DFT (r2SCAN) gives Pt₂FeAl (Pmmm, #47) a mean atomic volume of 14.1 Å³ per atom.

r2SCAN+U gives Mn₂O₃Br (Pnma, #62) an average QTAIM charge of Mn of 1.82 e, an average QTAIM charge of O of -1.06 e and an average QTAIM charge of Br of -0.44 e.

DFT (r2SCAN) predicts that Ca₄Rh₃ (C2/c, #15) has a mean atomic volume of 24.5 Å³ per atom.

r2SCAN+U gives Li₃NiIn₂O₆ (C2/m, #12) a shortest Ni–O distance of 1.90 Å, a shortest Li–O distance of 2.07 Å and a shortest In–O distance of 2.15 Å.

DFT (r2SCAN) predicts that Y₄HfPd₁₅ (P4/mmm, #123) has an absorption cross section per unit volume of a small sphere in water from 400 to 700 nm of 7.4 μm²/μm³ and an absorption cross section per unit volume of a small sphere in water from 700 to 1350 nm of 4.7 μm²/μm³.

DFT (r2SCAN) predicts that Mg3Ga (Pm-3m) has a shear modulus of 26.0 GPa, a modulus of elasticity of 65.8 GPa, a Poisson's coefficient ν of 0.27, a density ρ of 2.95 g/cm3, a modulus of hydrostatic compression of 47.1 GPa and an A_U of 0.14.

DFT (r2SCAN) predicts that PrPdPb (P6̄2m, #189) has an electric field gradient V_zz at Pb of 21.3 ×10²¹ V/m² and a Pb-site field-gradient asymmetry parameter of 0.30.

DFT (r2SCAN) gives La₃BeAlS₇ (P6₃, #173) a rate of change of the band gap with pressure of -43.7 meV/GPa, a calculated slope of E_g versus the natural logarithm of volume of 2.52 eV, a calculated logarithmic volume derivative of the minimum direct bandgap of 2.05 eV and a modulus of hydrostatic compression of 57.6 GPa.